{"compound": "a free-standing (111) film of 2 cation layers cut from monoclinic (P21/c) ZrO2", "system": "with 4 H2O taken up on each face per 49 Å² cell", "method": "r²SCAN+rVV10", "remark": "not checked against measurements; sensitive to the arrangement of H; the k-mesh can miss a band edge", "ionization energy averaged over both surfaces [eV]": 6.51, "electron affinity averaged over both surfaces [eV]": 1.93, "calculated electronic band gap (counting any surface states) [eV]": 4.58}
{"compound": "M-phase (P21/c) HfO2 (-111) film with 5 layers of metal ions and vacuum on both sides", "system": "bare", "method": "r²SCAN+rVV10", "remark": "the same calculation in HSE06 missed its lab check; the k-mesh can miss a band edge", "ionization energy from the bulk VBM averaged over both surfaces [eV]": 7.28}
{"compound": "M-phase (P21/c) Hf0.5Zr0.5O2 (101) film with 3 layers of metal ions and vacuum on both sides", "system": "Hf and Zr in alternate planes, bare", "method": "HSE06 on r²SCAN+rVV10 geometries", "remark": "not checked against measurements; the film left that phase as it relaxed, and what it became depends on the search; the k-mesh can miss a band edge", "ionisation energy on the higher-vacuum-level side [eV]": 8.93, "ionization potential (IP) at the face with the lower vacuum level [eV]": 8.87, "electron affinity of the surface with the higher vacuum level [eV]": 3.37, "EA (lower-vacuum-level face) [eV]": 3.32, "calculated electronic band gap (counting any surface states) [eV]": 5.56}